When an ordered monolayer of the thiol C18H38S (R-SH → RS* + ½ H2, R = octadecyl) on unmodified copper (100) (surface density 5.26 molecules per nm², 2 in each cell) is calculated with BEEF-vdW on rev-vdW-DF2 geometries (remark: this kind of calculation missed its lab check; without the metal adatoms that real thiolates bind; such changes were mostly too negative), the coating-induced work function change is -1.66 eV.